Calculated properties

α-cristobalite SiO2(101) with 4.9 single silanols per nm², band of the Si-O stretch of OH bonded to Si (mixed with the bend of OH bonded to Si; motion of the slab's own bonds; the lower in wavenumber of 2 such; 3 modes per cell) at the reacting site before the step Al-O-H* + HfCl4 → Al-O-HfCl3* + HCl (earlier: AlMe3 monomer binds at O-H and loses Me as CH4, then H2O replaces the grafted group's Me with OH, releasing CH4 (twice)), 1.6 nm² cell by GGA-PBEsol (remark: not checked against measurements) => absolute IR intensity A per cell (E-field perpendicular to the surface) 300 km/mol